Computed values

H$_2$LiNaS$_2$ (Pm)
functional: DFT (PBEsol)
volume: 17 Å³/atom

HgSSeZn (R3m)
functional: PET-MAD-S 1.6 (machine-learned potential)
volume: 24 Å³/atom

Cd$_3$SSnTe$_3$ (P3m1), (11$\bar{2}$0) plane strained biaxially by +0.8%
functional: MS0
volume: 34 Å³/atom

Na2AlH5 (P4/mmm)
functional: SevenNet-l3i5 (machine-learned potential)
volume: 12 Å³/atom

CoNi2Cu3Al6 (Pm), +1.5% biaxial strain in the (001) plane
functional: PET-OMat-S (machine-learned potential)
volume: 13 Å³/atom

β-O (R-3m), -1% biaxial strain in the (0001) plane
functional: SevenNet-0+D3(BJ) (machine-learned potential)
remark: doubtful: it relaxed to a cell whose proportions differ from the given one's by over 8%
volume: 19 Å³/atom

Ni2AuIn4 (R-3m)
functional: SevenNet-0 (machine-learned potential)
volume: 20 Å³/atom

Al$_4$As$_3$B$_2$Sb$_3$ (P3m1)
functional: r2SCAN meta-GGA
volume: 22 Å³/atom